{"compound": "TaMn2Ge", "space_group": "P4/mmm", "method": "PBEsol+DMFT", "largest persistent d-electron local moment in the paramagnet [Bohr magnetons]": 0.549, "largest instantaneous d-shell magnetic moment [Bohr magnetons]": 1.919}
{"compound": "Hf2CrSi2", "space_group": "P4/mbm", "system": "(100) surface, 12.8 Å film", "method": "PBEsol+DMFT", "largest persistent d-electron local moment in the paramagnet [Bohr magnetons]": 2.790, "largest instantaneous d-shell magnetic moment [Bohr magnetons]": 3.243}
{"compound": "Lu2FeS4", "space_group": "Fd-3m", "method": "PBEsol+DMFT", "largest persistent d-electron local moment in the paramagnet [Bohr magnetons]": 3.438, "largest instantaneous d-shell magnetic moment [Bohr magnetons]": 3.501}
{"compound": "CrRh2Te4", "space_group": "C2/m", "system": "(110)-oriented surface, film thickness 3.8 Å", "method": "PBEsol+DMFT", "largest persistent d-electron local moment in the paramagnet [Bohr magnetons]": 3.906, "largest instantaneous d-shell magnetic moment [Bohr magnetons]": 4.044}
{"compound": "SrTcO3", "space_group": "C2/m", "method": "PBEsol+DMFT", "largest persistent d-electron local moment in the paramagnet [Bohr magnetons]": 0.000, "largest instantaneous d-shell magnetic moment [Bohr magnetons]": 1.678}
{"compound": "Co5Al3", "space_group": "Cmmm", "method": "PBEsol+DMFT", "largest persistent d-electron local moment in the paramagnet [Bohr magnetons]": 1.533, "largest instantaneous d-shell magnetic moment [Bohr magnetons]": 1.831, "quasiparticle mass enhancement 1/Z": 4.237}
{"compound": "Ti2Ru", "space_group": "Cmcm", "system": "(010) surface, 6.6 Å film", "method": "PBEsol+DMFT", "largest persistent d-electron local moment in the paramagnet [Bohr magnetons]": 0.322, "largest instantaneous d-shell magnetic moment [Bohr magnetons]": 1.640, "quasiparticle mass enhancement 1/Z": 1.241}
{"compound": "NiZnAs", "space_group": "P4/nmm", "system": "(001)-oriented surface, film thickness 5.5 Å", "method": "PBEsol+DMFT", "largest persistent d-electron local moment in the paramagnet [Bohr magnetons]": 0.122, "largest instantaneous d-shell magnetic moment [Bohr magnetons]": 0.961, "quasiparticle mass enhancement 1/Z": 1.282}
{"compound": "ZrMnPt2", "space_group": "P4/mmm", "system": "neutral point defect C_{i}, 32 atoms per supercell", "method": "PBEsol+DMFT", "largest persistent d-electron local moment in the paramagnet [Bohr magnetons]": 3.213, "largest instantaneous d-shell magnetic moment [Bohr magnetons]": 3.444}
{"compound": "Mg2VO4", "space_group": "Fd-3m", "method": "PBEsol+DMFT", "largest persistent d-electron local moment in the paramagnet [Bohr magnetons]": 0.969, "largest instantaneous d-shell magnetic moment [Bohr magnetons]": 1.524}
{"compound": "NbFeNi2", "space_group": "I4/mmm", "system": "(100) surface, 9.0 Å film", "method": "PBEsol+DMFT", "largest persistent d-electron local moment in the paramagnet [Bohr magnetons]": 2.538, "largest instantaneous d-shell magnetic moment [Bohr magnetons]": 2.736}
{"compound": "cubic nickel oxide", "method": "PBEsol+DMFT", "remark": "not the ground state", "largest persistent d-electron local moment in the paramagnet [Bohr magnetons]": 1.888, "largest instantaneous d-shell magnetic moment [Bohr magnetons]": 1.916}
{"compound": "Ti", "space_group": "Im-3m", "method": "PBEsol+DMFT", "largest persistent d-electron local moment in the paramagnet [Bohr magnetons]": 0.365, "largest instantaneous d-shell magnetic moment [Bohr magnetons]": 1.724, "quasiparticle mass enhancement 1/Z": 1.319}
{"compound": "CuAsO4", "space_group": "I41md", "system": "(110)-oriented surface, film thickness 9.0 Å", "method": "PBEsol+DMFT", "largest persistent d-electron local moment in the paramagnet [Bohr magnetons]": 0.168, "largest instantaneous d-shell magnetic moment [Bohr magnetons]": 0.991}
{"compound": "YMn6Ge6", "space_group": "P6/mmm", "system": "point defect As_{Ge} (site 2 of 3), with 5.56% arsenic", "method": "PBEsol+DMFT", "largest persistent d-electron local moment in the paramagnet [Bohr magnetons]": 2.056, "largest instantaneous d-shell magnetic moment [Bohr magnetons]": 2.704}
{"compound": "Ti2Ag", "space_group": "I4/mmm", "system": "point defect Cd_{Ti}, with 10% cadmium", "method": "PBEsol+DMFT", "largest persistent d-electron local moment in the paramagnet [Bohr magnetons]": 0.178, "largest instantaneous d-shell magnetic moment [Bohr magnetons]": 1.701}